First-principles data

Q: What does rev-vdW-DF2 give for β-WB?
A: The density of states N(E) averaged over approximately EF ± 0.2 eV is 0.401 states/eV per atom and the average Fermi velocity is 6.672 10⁵ m/s.

Q: What does r2SCAN meta-GGA give for GaNbCS in R3m?
A: The density of states N(E) averaged over approximately EF ± 0.2 eV is 0.187 states/eV per atom and the average Fermi velocity is 4.075 10⁵ m/s.